otherwise uncovered (001) face of silicon in its 2×1 reconstruction, band of the Ge-H stretch of GeH bonded to Ge and two Si (one mode per cell) at the reacting site before the step Cl* + H* → HCl(g) (at the two atoms of one dimer (Ge-Cl and Ge-H)), cell area 2.4 nm² by rev-vdW-DF2 -> avg. bond length (stretching bonds) 1.549 Å
NH/TaSi₂(101̄2) adlayer system with Si termination, surface cell area 1.53 nm² by r²SCAN+rVV10//rev-vdW-DF2 (remark: not checked against measurements; the surface itself rearranges) -> average formation energy per adsorbate at a coverage of 17.7 nm⁻², relative to gas-phase NH₃ and H₂ -0.31 eV
gaseous IrH(PF3)⁻, doublet, anion of: hydrido(trifluorophosphine)iridium by ωB97X-D3(BJ) -> Ir–H interatomic distance 1.718 Å, Ir–P interatomic distance 2.090 Å, bond angle ∠(H–Ir–P) 180 °
polar orthorhombic (Pca21) Hf0.5Zr0.5O2 with Mg on 3.12% of the cation sites and compensating vacancies on 1.56% of the O sites, (001) film at -1% biaxial strain, one quasi-random Zr16Hf15MgO63 cell, uniform polarization reversal with the polar and spacer layers swapping roles by r²SCAN+rVV10 -> volume per cation site at the transition state 33.05 Å3, calculated band gap (at the transition state) 4.4 eV
a Ga dangling bond (backed by two As and one O) with added F near the interface of Al2O3 on cation-terminated In0.5Ga0.5As(001), 0.3 Å into the In0.5Ga0.5As from interface 2, the lower cation-terminated (001) face of In0.5Ga0.5As against Al2O3 by r²SCAN (remark: one site in one model; shallow levels aren't counted; a lower structure may be missing; the passivant also bonds to other atoms) -> thermodynamically stable charge state for all Fermi levels in the In₀.₅Ga₀.₅As gap 0.00 e
monoclinic ordered Hf₀.₅Zr₀.₅O₂ (space group Pc, monoclinic), substitutional Si on the Hf site next to substitutional F on the O site, polar orthorhombic phase, Hf and Zr in alternate (001) planes, charge +1, on the O site with 2 Hf at 2.04 to 2.13 Å and 1 Zr at 2.17 Å, atom: Si with 4 O at 1.62 to 1.71 Å and 1 Zr at 2.93 Å, part of the defect by r²SCAN ΔSCF (remark: such values missed their lab check; the frozen core may make Si's shifts 10 to 20% too large) -> Si 2p core-level binding energy shift relative to substitutional Si on the Hf site in charge state 0 0.06 eV, initial-state contribution to the Si 2p core-level shift relative to substitutional Si on the Hf site in charge state 0 0.05 eV, final-state screening term in ΔEB(Si 2p) relative to Si_Hf(q = 0) 0.01 eV
polar orthorhombic (Pca21) HfO2 with In on 18.8% of the cation sites and compensating vacancies on 4.69% of the O sites, stress-free, one quasi-random Hf26In6O61 cell, single domain, axis 1 the long one and 3 along the polarization as counted from fluorite by r²SCAN+rVV10 (remark: not checked against measurements) -> elastic stiffness constant C44 66 GPa, elastic stiffness constant C55 53 GPa, elastic stiffness constant C66 92 GPa
In-site-doped InP (F-43m) with 6.1×10²⁰ Sn atoms per cm³ (3.12% of that sublattice), periodic doping with neutral atoms, cell held at the pristine r2SCAN+rVV10 size and shape by r²SCAN (remark: the same calculation in HSE06 missed its lab check) -> spin–orbit coupling (SOC) correction to the optical mass for rigid-band filling of the pure host to the same electron density 1 %
gas-phase ion-pair formation e⁻ + Zr(OMe)4(OH2) → Zr(OMe)4⁻ + H2O⁺ + e⁻ by ωB97M-V//ωB97X-D3(BJ) (remark: not checked against measurements) -> thermochemical threshold at 0 K 13.41 eV
gas-phase ion-pair formation e⁻ + BF3(OMe2) → BF3⁻ + Me2O⁺ + e⁻ by r²SCAN-D4//ωB97X-D3(BJ) (remark: not checked against measurements) -> thermochemical threshold at 0 K 10.46 eV
non-crystalline Ga-Zn oxide of metal composition Ga:Zn = 1:2, H atom (neighbours Zn at 1.78 Å (which has 4 O), Zn at 1.81 Å (3 O), Zn at 1.98 Å (4 O); nearest O at 2.46 and 2.54 Å) at interstitial H (charge 0; as H on metal; nearest metals Zn at 1.8 Å, Zn at 1.8 Å, Zn at 2.0 Å, Zn at 2.6 Å and Ga at 2.8 Å) by r²SCAN (remark: a learned potential made the glass; the structure isn't a minimum in HSE06; this form is never the stable one in HSE06) -> s-orbital spin population in the atom's PAW sphere 0.146 electrons
D022 NbPd₃ (space group I4/mmm, tetragonal) by TASK (remark: not checked against measurements) -> total Fermi surface area, summed over both spins 23.2 Å⁻², average Fermi velocity 5.88 ×10⁵ m/s, N(EF) 0.446 states/(eV atom)